Calculated properties

Calculations on indium gallium phosphide (In2GaP3) (space group I-4m2, #119) with MACE-MPA-0 (machine-learned potential) yield a lowest optical-branch frequency at the BZ center (negative for an imaginary mode) of 68.72 cm^-1.
With GGA-PBE, we obtain for SnMg2SiN4 (space group I-4, #82) (-1.6% axial strain in the [001] direction) a lowest optical-branch frequency at the BZ center (negative for an imaginary mode) of 224.1 cm^-1, an average high-frequency dielectric constant of 5.285, a directionally averaged long-wavelength refractive index of 2.299 and an optical anisotropy Δn (ne − no) of 0.092.
With RPBE, we obtain for ZrSiS (zirconium silicon sulfide) (space group P4/nmm, #129) a lowest optical-branch frequency at the BZ center (negative for an imaginary mode) of 127.3 cm^-1.
Calculations on the Zr-W-Mo compound ZrW2Mo (space group P2/m, #10) with PET-OMat-S (machine-learned potential) yield a lowest optical-branch frequency at the BZ center (negative for an imaginary mode) of 131.7 cm^-1.
Calculations on a 2D slab of TlI (thallium iodide) (under an in-plane biaxial strain of +1%) with SevenNet-0 (machine-learned potential) yield a lowest optical-branch frequency at the BZ center (negative for an imaginary mode) of 17.40 cm^-1.
Calculations on hexagonal gadolinium oxide with MACE-MPA-0 (machine-learned potential) yield a lowest optical-branch frequency at the BZ center (negative for an imaginary mode) of 90.89 cm^-1.
Calculations on rubidium gallium fluoride (RbGaF4) (space group I-4m2, #119) with DFT-LDA yield a lowest optical-branch frequency at the BZ center (negative for an imaginary mode) of -39.54 cm^-1.
With PET-OMat-S (machine-learned potential), we obtain for LaBa2SbO6 (space group R-3, #148) (ε_biax = -1% in the (0001) plane) a lowest optical-branch frequency at the BZ center (negative for an imaginary mode) of -40.15 cm^-1.
Calculations on ZnSiN2 (zinc silicon nitride) (space group P3m1, #156) with SevenNet-l3i5 (machine-learned potential) yield a lowest optical-branch frequency at the BZ center (negative for an imaginary mode) of 165.8 cm^-1.
Calculations on Hf3ZrSe8 (space group Cmmm) with SevenNet-l3i5 (machine-learned potential) yield a lowest optical-branch frequency at the BZ center (negative for an imaginary mode) of -56.04 cm^-1.
With PET-OMat-S+D3(BJ) (machine-learned potential), we obtain for Ga4P2AsSb (space group Pm, #6) a lowest optical-branch frequency at the BZ center (negative for an imaginary mode) of 37.18 cm^-1.
Calculations on cubic zinc sulfide (ε_biax = -1% in the (001) plane) with GGA-PBEsol yield a lowest optical-branch frequency at the BZ center (negative for an imaginary mode) of 284.5 cm^-1.
Calculations on GaInNSb (space group R3m, #160) with PET-OMat-S (machine-learned potential) yield a lowest optical-branch frequency at the BZ center (negative for an imaginary mode) of 56.73 cm^-1.
With GFN1-xTB (tight binding), we obtain for a 2D slab of WS2 (tungsten disulfide) (uniaxial strain of +2% in the sheet plane, transverse to the shortest primitive vector) a lowest optical-branch frequency at the BZ center (negative for an imaginary mode) of 302.0 cm^-1.
With GGA-PBEsol, we obtain for ZrO2 (space group P42/nmc) (-1.2% biaxial strain in the (001) plane) a lowest optical-branch frequency at the BZ center (negative for an imaginary mode) of 140.2 cm^-1.
Calculations on WSeTe (space group R3m, #160) with rev-vdW-DF2 yield a lowest optical-branch frequency at the BZ center (negative for an imaginary mode) of 136.4 cm^-1.
Calculations on Sc2In3AlN6 (space group Pm) with SevenNet-l3i5 (machine-learned potential) yield a lowest optical-branch frequency at the BZ center (negative for an imaginary mode) of 95.20 cm^-1.
Calculations on indium gallium nitride (In2Ga3N5) (space group R3m, #160) with GFN1-xTB (tight binding) yield a lowest optical-branch frequency at the BZ center (negative for an imaginary mode) of 48.34 cm^-1.
Calculations on Zn4CBr4 (space group I4/mmm, #139) with PET-OMat-S (machine-learned potential) yield a lowest optical-branch frequency at the BZ center (negative for an imaginary mode) of -111.0 cm^-1.
With MACE-MPA-0 (machine-learned potential), we obtain for titanium vanadium tin sulfide (TiVSn2S8) (space group C2/m, #12) a lowest optical-branch frequency at the BZ center (negative for an imaginary mode) of -77.14 cm^-1.
Calculations on antifluorite lithium telluride (-3% axial strain in the [001] direction) with GGA-PBEsol yield a lowest optical-branch frequency at the BZ center (negative for an imaginary mode) of 261.6 cm^-1, an average high-frequency dielectric constant of 5.141, a directionally averaged long-wavelength refractive index of 2.267 and an optical anisotropy Δn (ne − no) of -0.018.
Calculations on cadmium magnesium sulfide (CdMgS2) (space group P3m1, #156) with GGA-PBEsol yield a lowest optical-branch frequency at the BZ center (negative for an imaginary mode) of 59.65 cm^-1.
With PET-MAD-S 1.6 (machine-learned potential), we obtain for lead zinc tin telluride (Pb2ZnSn2Te5) (space group P4mm, #99) a lowest optical-branch frequency at the BZ center (negative for an imaginary mode) of -70.37 cm^-1.
Calculations on VHfCN (space group P3m1, #156) with SevenNet-l3i5 (machine-learned potential) yield a lowest optical-branch frequency at the BZ center (negative for an imaginary mode) of 180.5 cm^-1.